Simulation summary

wurtzite Zn0.67Mg0.33O with Ca on 4.17% of the cation sites, stress-free, one quasi-random Zn30Mg16Ca2O48 cell, single domain
functional: DFT (LDA)
remark: not checked against measurements
piezoelectric constant e33: 1.55 C/m²
piezoelectric constant e31: -0.67 C/m²
piezoelectric constant e15: -0.48 C/m²
piezoelectric constant e31,f of a clamped film: -1.62 C/m²

scandium-doped wurtzite GaN (25% of cation sites), (0001) film at -3% biaxial strain, one quasi-random Ga36Sc12N48 cell, single domain
functional: DFT (LDA)
remark: not checked against measurements
piezoelectric constant e33: 0.75 C/m²
piezoelectric constant e31: -0.69 C/m²
piezoelectric constant e15: -0.48 C/m²
piezoelectric constant e31,f of a clamped film: -0.99 C/m²

polar orthorhombic (Pca21) Hf0.5Zr0.5O2 with Mg on 9.38% of the cation sites and compensating vacancies on 4.69% of the O sites, stress-free, one quasi-random Zr15Hf14Mg3O61 cell, single domain, axis 1 the long one and 3 along the polarization as counted from fluorite
functional: r2SCAN+rVV10
remark: not checked against measurements
piezoelectric constant e33: -0.86 C/m²
piezoelectric constant e31: 0.20 C/m²
piezoelectric constant e32: -0.96 C/m²
piezoelectric constant e15: 0.21 C/m²
piezoelectric constant e24: 0.89 C/m²

lanthanum-doped wurtzite AlN (33.3% of cation sites), (0001) film at -2% biaxial strain, one quasi-random Al32La16N48 cell, single domain
functional: DFT (PBEsol)
remark: not checked against measurements
piezoelectric constant e33: 0.88 C/m²
piezoelectric constant e31: -0.92 C/m²
piezoelectric constant e15: -0.90 C/m²
piezoelectric constant e31,f of a clamped film: -1.30 C/m²